First-principles data

Fe(110) coating on wurtzite-structured BeO(10−10) by r2SCAN+rVV10 with HSE06 band edges → n-type SBH 4.99 eV